Computed values

formula	space group	theory	result
GeO2	I-42d	DFT-r2SCAN	average QTAIM atomic volume of Ge 7.9 Å^3; average QTAIM atomic volume of O 18.9 Å^3
C10H24CuN4O14	P-1	r2SCAN+rVV10	splitting between the top valence band and the next same-spin band 1.02 eV; energy separation between the spin-up and spin-down valence-band maxima 0.45 eV
SbTeCl	P63mc	r2SCAN+rVV10	ΔE(VB1–VB2) 0.82 eV
CaAgZnIn	F-43m	DFT-r2SCAN	ħω_p 5.93 eV; rms electron group velocity at EF 9.94 ×10⁵ m/s; ρ0λ product 14.4 ×10⁻¹⁶ Ω m²
BiCa2Ba2SbS	I4mm	GW (G₀W₀@r2SCAN)	calculated lowest direct bandgap 1.37 eV; quasiparticle weight at the valence band maximum 0.76; QP weight at the CBM 0.77; calculated band gap including spin-orbit coupling 0.97 eV; calculated spin-orbit-corrected direct band-gap energy 0.97 eV
MnNi3Li3O8	P-1	r2SCAN+U	magnetic moment 0.00 μB per atom
Rh4Pt5Zn	P4/mmm	DFT-r2SCAN	n(Rh 4d) per atom summed over filled states 8.2; occupied Rh 4d band centre relative to EF -2.82 eV; n(Pt 5d) per atom summed over filled states 8.9; occupied Pt 5d band centre relative to EF -3.71 eV; n(Zn 3d) per atom summed over filled states 10; occupied Zn 3d band centre relative to EF -7.38 eV
Lu8Te	P-62m	DFT-r2SCAN	D(EF) with spin-orbit interaction 0.84 per eV per atom
ZrNb3B4	Pmm2	DFT-r2SCAN	DOS at the Fermi level 0.24 per eV per atom
YRh2Al3	P6/mmm	DFT-r2SCAN	average QTAIM atomic volume of Y 16.0 Å^3; average QTAIM atomic volume of Rh 28.1 Å^3; average QTAIM atomic volume of Al 9.9 Å^3
Nb2Ba6O11	P1	DFT-r2SCAN	electron DOS effective mass 2.9 mₑ; 300 K effective density of conduction-band states NC 1.2e+20 per cm³; energy separation to the next conduction band 0.01 eV; hole effective mass mp* 11 mₑ; DOS effective mass m*_DOS (holes) 14 mₑ; Nv at 300 K 1.4e+21 per cm³
Ga4In2Ba	Immm	DFT-r2SCAN	hyperbolic bandwidth 0.00 eV; ⟨ε2^inter⟩ (800–2500 nm) 32
NbCu2NdSr2O8	I4/mcm	DFT-r2SCAN	me* (∥ ab) 0.73 mₑ; effective electron mass in the c direction 7.4 mₑ
Sr4PdPt3	Pmm2	DFT-r2SCAN	reflectance (λ = 450 nm) 45 %; reflectance (λ = 550 nm) 41 %; reflectance (λ = 633 nm) 41 %; reflectance (λ = 650 nm) 42 %
Ba8RhPt2In	P2/m	DFT-r2SCAN	average QTAIM atomic volume of Ba 41.8 Å^3; average QTAIM atomic volume of Rh 46.5 Å^3; average QTAIM atomic volume of Pt 50.2 Å^3; average QTAIM atomic volume of In 76.5 Å^3
Ru5ScY4	P4/mmm	DFT-r2SCAN	maximum ρλ over the transport axes 10.3 ×10⁻¹⁶ Ω m²